trirutile VTa2O6, Pt_Ta defect, 1 out of 8 by PBEsol (remark: not the ground state) → substitution energy 5.97 eV
AgSbHF5 in I4mm, no. 107 by HSE06 (remark: doubtful: it includes the strain energy of another functional's geometry) → energy of formation -1.74 eV/atom
YMg6Ca2 in P6/mmm, no. 191, Ca_Mg^0 defect, vs. pure elements, 27 atoms/cell by OFR2 (remark: doubtful: it includes the strain energy of another functional's geometry) → defect formation energy 0.42 eV
Ge2Si7C(11-20) in R3m, no. 160, slab thickness = 5.6 Å by PBEsol → density of states within about 0.2 eV of the Fermi level 0.326 states/eV per atom
Bi2CuU(100) in P4/nmm, no. 129, slab thickness = 4.5 Å by r2SCAN+SOC (remark: not the ground state) → density of states within about 0.2 eV of the Fermi level 0.390 states/eV per atom, largest spin moment on one atom 2.660 μB, largest orbital moment on one atom, in size 1.314 μB
Ta16V2N9 in C2/m, close pair by HSE06 (remark: doubtful: it includes the strain energy of another functional's geometry) → interaction energy of the pair (negative for attraction) -0.012 eV
Mo2Ti(110) in I4/mmm, no. 139, slab thickness = 11.0 Å by PBEsol → density of states within about 0.2 eV of the Fermi level 0.944 states/eV per atom
ordered Mg0.4Cd0.2Zn0.4Se(100) in I-4m2, no. 119, slab thickness = 6.2 Å by HISS → calculated smallest direct gap 3.090 eV
Mo3NbTa2 in P4/mmm, no. 123, Mo_Nb^0 defect, vs. pure elements, 24 atoms/cell by PET-OMAD-S (machine-learned potential) → defect formation energy 0.04 eV
In5IrZr in P4/mmm, no. 123, V_In^0 defect (11-fold site), simulation box of 28 atoms by vdW-DF2 → density of states within about 0.4 eV of the Fermi level 0.423 states/eV per atom
YRu2Ge2 in I4/mmm, Sb substituting for Ge, 1 in 10 by HSE06 → density of states within about 0.4 eV of the Fermi level 0.352 states/eV per atom
U2N2Te in I4/mmm, (101) surface, 3.7 Å film by r2SCAN (remark: doubtful: it includes the strain energy of another functional's geometry) → surface energy 1.08 J/m2
zircon-type scandium vanadate in I41/amd, no. 141, Re_V defect, 1 out of 8 by PBEsol+U → net spin moment of the cell 1.998 μB, largest spin moment on one atom 1.242 μB
ordered SnS1.25Te0.75 in Pm, no. 6, V_Sn^0 defect (site 2 of 4), simulation box of 24 atoms by r2SCAN+D3(BJ) → density of states within about 0.4 eV of the Fermi level 0.159 states/eV per atom
Ga7P6As in R3, Si substituting for Ga (site 3 of 3), 1 in 14 by HSE06 (remark: doubtful: it includes the strain energy of another functional's geometry) → substitution energy 1.88 eV
Cu3AuBa2As4 in C222, no. 21, Zn_As defect (site 1 of 3), 1 out of 12 by HSE06 → substitution energy 0.41 eV
AlGaPtSc in Cmc21, no. 36, Cd_Al defect, 1 out of 8 by HSE06 → density of states within about 0.4 eV of the Fermi level 0.336 states/eV per atom
Ni2HfAs2(11-20) in P-3m1, no. 164, slab thickness = 5.9 Å by LDA (remark: doubtful: it includes the strain energy of another functional's geometry) → surface energy 1.59 J/m2
HfYGe in P4/nmm, no. 129 by optB86b-vdW → density of states within about 0.4 eV of the Fermi level 0.803 states/eV per atom
InMnHf2(110) in P4/mmm, no. 123, slab thickness = 8.9 Å by PBEsol → surface energy 1.82 J/m2
MnCuNaSe2 in Cm, no. 8, Se_i^0 defect, vs. pure elements, 30 atoms/cell by HSE06 (remark: doubtful: it includes the strain energy of another functional's geometry) → defect formation energy 3.51 eV
Al3In3PSb5 in P3m1, no. 156, In_Sb^0 defect (site 2 of 5), simulation box of 36 atoms by PBEsol → calculated gap between filled and empty levels 0.000 eV
Y2FeIrGa4 in Amm2, neutral Fe-on-Ga antisite (next to 1 Fe, 1 Ga and 2 Ir), 32-atom cell by HSE06 (remark: not the ground state) → density of states within about 0.4 eV of the Fermi level 0.361 states/eV per atom, spin polarisation near the Fermi level -0.39 %, net spin moment of the cell 14.59 μB, largest spin moment on one atom 3.374 μB
Ni2ScSb(10-10) in P63/mmc, no. 194, slab thickness = 10.9 Å by HSE06 → density of states within about 0.2 eV of the Fermi level 0.421 states/eV per atom
PdSrPO5 in C2/c, no. 15, V_O^0 defect (site 3 of 3), vs. pure elements, 32 atoms/cell by LDA (remark: doubtful: it includes the strain energy of another functional's geometry) → defect formation energy 4.11 eV
Ba3NiO4 in R-3c, Zn substituting for Ni, 1 in 4 by r2SCAN → substitution energy -1.09 eV
TaWMoSe6 in Cm, sheet, 1 layer by rVV10 → work function 5.38 eV
zirconia(010) in C2/m, no. 12, slab thickness = 7.4 Å by r2SCAN → ionization energy 6.47 eV
ZrSSe in Pmn21, sheet, 5 layers by r2SCAN+D3(BJ) → mean electron mass 0.71 m_e
Al2NbTa2(101) in P4/mbm, no. 127, slab thickness = 12.4 Å by TM → calculated band gap 0.00 eV
Al3P2As in P21, no. 4, Si_P defect (site 2 of 2), 1 out of 16 by r2SCAN+D3(BJ)-ATM (remark: doubtful) → net spin moment of the cell 0.250 μB, largest spin moment on one atom 0.059 μB
Pt2Si3 in P63/mmc, Ni substituting for Pt, 1 in 16 by r2SCAN → density of states within about 0.4 eV of the Fermi level 0.261 states/eV per atom